Calculated properties

When Zr$_{2}$HgN [Cmcm] (lattice fixed to that of Zr$_{2}$ZnN) is calculated with HSE06, the calculated bandgap energy is 0.0 eV.